## ordered Cs₀.₅Rb₀.₅GaS₂ [C2, No. 5], neutral antisite Rb on the Cs sublattice, vs. pure elements, 32 atoms/cell
MACE-MPA-0 (machine-learned potential) results
E_f: 0.16 eV

## Nb₄CN₃ [Cm, No. 8], neutral Nb vacancy defect (next to 1 C and 5 N), vs. pure elements, 24 atoms/cell
RPBE results
remark: doubtful: it includes the strain energy of another functional's geometry
E_f: 3.17 eV

## CsI [Fm-3m], (110) surface, 5.4 Å film
HSE06@PBE results
E_vac − E_CBM: 1.35 eV
experiment: CsI (Pm-3m): electron affinity = 0.1 eV

## PbPd₂Y₂ [P4/mbm, No. 127]
PBEsol results
E_form: -0.87 eV per atom